At the PBE0-D3(BJ) level, the gas-phase reaction MoCl5(PMe3) → MoCl5 + PMe3 shows a r(Mo-P), leaving ligand, reactant geometry of 2.605 angstrom, a sum of Wiberg-Mayer bond orders to the leaving ligand of 0.53, a relaxed bond stiffness (inverse compliance) of the bond being cleaved of 108 N/m, a q_Bader(LG), reactant (LG = leaving group) of 0.35 e and a ΔE_elec for dissociation into unrelaxed fragments of 215 kJ mol⁻¹.